First-principles data

- monoclinic LaCH in #12: r2SCAN average QTAIM atomic volume of La 22.3 Å3, average QTAIM atomic volume of C 15.2 Å3, average QTAIM atomic volume of H 11.3 Å3
- Lu(NO3)(OH)2 in P21: r2SCAN+rVV10 heat of formation -1.7 eV/atom
- cubic Ca<sub>4</sub>P<sub>2</sub>Te in #227: HSE06 calculated minimum vertical gap between the valence and conduction bands 2.27 eV, calculated band gap in the presence of spin-orbit coupling 2.27 eV, calculated minimum direct band gap with spin-orbit coupling 2.27 eV
- tetragonal NiPt<sub>4</sub>Cu in #123: r2SCAN volume scaling exponent of the magnetic moment 0.45, bulk modulus of elasticity 239 GPa
- Sr2CaRhO6 in P21/c: r2SCAN hole effective mass m<sub>h</sub>* at 10° from the (100) normal 5.5 m_e, hole effective mass along b 5.7 m_e, m<sub>h</sub>* (10° from c) 9.7 m_e
- rhombohedral VRh<sub>4</sub>Zn<sub>3</sub> in #166: r2SCAN σ<sub>abs</sub>/V for a small spherical nanoparticle in water at λ = 400–700 nm 8.6 μm²/μm³, σ<sub>abs</sub>/V for a small spherical nanoparticle in water at λ = 700–1350 nm 3.4 μm²/μm³
- hexagonal TlV<sub>3</sub>O<sub>6</sub>(SeO<sub>3</sub>)<sub>2</sub> in #173: r2SCAN+rVV10 average QTAIM atomic volume of Tl 30.4 Å3, average QTAIM atomic volume of V 6.4 Å3, average QTAIM atomic volume of Se 15.1 Å3, average QTAIM atomic volume of O 13.6 Å3
- SrYAuSe3 in P21/m: r2SCAN+rVV10 hole effective mass along b 0.24 m_e, effective hole mass along a direction 7° from the a axis 1.6 m_e, hole effective mass m<sub>h</sub>* at 7° from the (001) normal 11 m_e